Simulation summary

When the reaction Si-Si + CH3OH → Si-OCH3 + H-Si of one molecule with one Si-Si bond in hydrogenated a-Si containing 10 atomic percent hydrogen (represented by H₁₂Si₁₀₈) (at one 2.43 Å bond picked for a low product, with the attacked Si bonded to 4 Si, and the leaving Si to 4 Si at angles of 62°, 91° and 119° to the bond) is calculated with r2SCAN on r2SCAN+rVV10 geometries (remark: not checked against measurements; a learned potential made the glass; some cells of the glass have a lower form), the pre-reactive complex energy relative to the separated reactants (free molecule and empty glass) is 1.91 eV. We ran r2SCAN on r2SCAN+rVV10 geometries on the reaction Si-O + HCl → Si-Cl + H-O of one molecule with one Si-O bond in BPSG (Si₂₈B₆P₄O₇₅ model, Si:B:P = 14:3:2) (for one 1.62 Å Si–O bond chosen for its low-energy transition state, attacked Si coordinated by 4 O, leaving O by 2 Si, Si–O–Si angle 137°) (remark: not checked against measurements; the glass is a bond-switching model) and found that its pre-reactive complex energy relative to the separated reactants (free molecule and empty glass) is -0.33 eV. When the reaction Si-O + HBr → Si-Br + H-O of one molecule with one Si-O bond in amorphous Si-O-C network in which 9% of the atoms are C and none are H (model stoichiometry Si₄₂C₁₀O₆₄) (for one representative 1.67 Å Si–O bond, attacked Si coordinated by 3 O and 1 C, leaving O by 2 Si, Si–O–Si angle 131°) is calculated with r2SCAN on r2SCAN+rVV10 geometries (remark: not checked against measurements; the glass is a bond-switching model), the pre-reactive complex energy relative to the separated reactants (free molecule and empty glass) is -0.25 eV. We ran r2SCAN+rVV10 on the reaction Si-O + H2 → Si-H + H-O of one molecule with one Si-O bond in Hf₂Si₂O₅N₂ in non-crystalline form (single site chosen for low TS energy: bond length 1.64 Å, attacked Si bound to 3 O and 1 N, leaving O bound to 1 Si and 2 Hf at 90° and 138° to the reacting bond) (remark: not checked against measurements; a learned potential made the glass; the search is unsure in glasses with a metal) and found that its pre-reactive complex energy relative to the separated reactants (free molecule and empty glass) is 0.00 eV. When the reaction Si-CH3 + CH3OH → Si-OCH3 + CH4 of one molecule with one Si-CH3 bond in organosilicate glass (SiCOH) with one methyl group to three Si (modelled as Si30C10O55H30) (at one 1.84 Å bond picked as typical, with the attacked Si bonded to 3 O and 1 C, and the leaving C to 3 H and 1 Si at angles of 109°, 111° and 112° to the bond) is calculated with r2SCAN on r2SCAN+rVV10 geometries (remark: not checked against measurements; the glass is a bond-switching model), the pre-reactive complex energy relative to the separated reactants (free molecule and empty glass) is -0.11 eV. We ran rev-vdW-DF2 on r2SCAN+rVV10 geometries on the reaction As-Se + HCl → As-Cl + H-Se of one molecule with one As-Se bond in As₂Se₃ in non-crystalline form (at a typical As–Se–As linkage of 93°, breaking bond 2.41 Å, target As bonded to 3 Se, leaving Se to 2 As) (remark: not checked against measurements; a learned potential made the glass) and found that its pre-reactive complex energy relative to the separated reactants (free molecule and empty glass) is 0.77 eV. We ran PBE0-D3(BJ) on r2SCAN+rVV10 geometries on the reaction Si-C + H2S → Si-SH + H-C of one molecule with one Si-C bond in hydrogenated amorphous silicon carbide (SiC:H) with 42% H (modelled as Si40C44H60) (at one 1.89 Å bond picked for a low product, with the attacked Si bonded to 4 C, and the leaving C to 1 H and 3 Si at angles of 84°, 113° and 116° to the bond) (remark: not checked against measurements; the glass is a bond-switching model) and found that its pre-reactive complex energy relative to the separated reactants (free molecule and empty glass) is 0.00 eV. We ran PBE0-D3(BJ) on r2SCAN+rVV10 geometries on the reaction Si-H + NH3 → Si-NH2 + H2 of one molecule with one Si-H bond in silicon-rich a-SiN:H ([H] = 13 at.%, cell composition Si₅₂N₅₆H₁₆) (one 1.49 Å bond chosen for a low-energy saddle point, first coordination shell 2 H + 2 N around the attacked Si and 1 Si around the leaving H) (remark: not checked against measurements; the glass is a bond-switching model) and found that its pre-reactive complex energy relative to the separated reactants (free molecule and empty glass) is -0.31 eV. When the reaction Ti-O + H2 → Ti-H + H-O of one molecule with one Ti-O bond in SrTiO₃ in non-crystalline form (one representative 1.99 Å bond forming angles of 86°, 97° and 101° at O, with 5 O ligands on the attacked Ti and 2 Ti and 2 Sr on the leaving O) is calculated with PBE0-D3(BJ) on r2SCAN+rVV10 geometries (remark: not checked against measurements; a learned potential made the glass; the search is unsure in glasses with a metal), the pre-reactive complex energy relative to the separated reactants (free molecule and empty glass) is 0.48 eV. When the reaction Ge-Se + CH3OH → Ge-OCH3 + H-Se of one molecule with one Ge-Se bond in GeSe in non-crystalline form (a 2.4 Å bond chosen as representative, in a 96° Ge–Se–Ge bridge, with 2 Se and 2 Ge on the attacked Ge and 2 Ge on the leaving Se) is calculated with r2SCAN+rVV10 (remark: not checked against measurements; a learned potential made the glass), the pre-reactive complex energy relative to the separated reactants (free molecule and empty glass) is -0.72 eV. When the reaction Si-O + H2 → Si-H + H-O of one molecule with one Si-O bond in densified amorphous SiO2 (at one 1.63 Å bond picked as typical, with the attacked Si bonded to 4 O, and the leaving O to 2 Si at an angle of 131° to the bond) is calculated with rev-vdW-DF2 on r2SCAN+rVV10 geometries (remark: not checked against measurements; the glass is a bond-switching model), the pre-reactive complex energy relative to the separated reactants (free molecule and empty glass) is 0.02 eV. When the reaction Y-O + NH3 → Y-NH2 + H-O of one molecule with one Y-O bond in Y₂O₃ in non-crystalline form (at one representative 2.16 Å Y–O bond, attacked Y coordinated by 6 O, leaving O by 4 Y at 87°, 100° and 105° to that bond) is calculated with PBE0-D3(BJ) on r2SCAN+rVV10 geometries (remark: not checked against measurements; a learned potential made the glass; other bonds change too; the search is unsure in glasses with a metal; includes a lasting rearrangement of the glass), the pre-reactive complex energy relative to the separated reactants (free molecule and empty glass) is 1.61 eV.